Computed values

2H-YCuO2 (P63/mmc), -0.8% biaxial strain in the (10-10) plane
functional: PET-OMat-S (machine-learned potential)
κ_l,avg (300 K): 16.65 W/mK
in-plane (⊥ c) lattice thermal conductivity at 300 K: 15.23 W/mK
lattice thermal conductivity κ_L along c at 300 K: 19.50 W/mK
average lattice thermal conductivity of the isotopically pure crystal at 300 K: 16.79 W/mK